* tetragonal Mg2TiRh5B2 in #127: r²SCAN reflectance dip wavelength 670 nm, reflectivity at the dip 46 %
* orthorhombic DyCoSi2 in #63: r²SCAN reflectance dip wavelength 580 nm, reflectivity at the dip 38 %
* tetragonal Y2IrPd3Ge4 in #99: r²SCAN reflectance dip wavelength 420 nm, reflectivity at the dip 33 %
* Sc2In3 in Fdd2: r²SCAN reflectance dip wavelength 400 nm, reflectivity at the dip 46 %
* AgBiTeO6 in P-31c: r²SCAN reflectance dip wavelength 610 nm, reflectivity at the dip 10 %
* monoclinic RuSi in #14: r²SCAN reflectance dip wavelength 690 nm, reflectivity at the dip 42 %
* hexagonal Sc3Rh2PtGa3 in #189: r²SCAN reflectance dip wavelength 640 nm, reflectivity at the dip 44 %
* rhombohedral BaRh2Sb in #166: r²SCAN+rVV10 reflectance dip wavelength 480 nm, reflectivity at the dip 41 %
* monoclinic Rh7Pt3 in #12: r²SCAN reflectance dip wavelength 400 nm, reflectivity at the dip 74 %
* monoclinic Nb2Pd8In in #12: r²SCAN reflectance dip wavelength 480 nm, reflectivity at the dip 55 %
* tetragonal SrSn3 in #99: r²SCAN reflectance dip wavelength 600 nm, reflectivity at the dip 61 %
* monoclinic Sr2PtGe2 in #12: r²SCAN reflectance dip wavelength 620 nm, reflectivity at the dip 38 %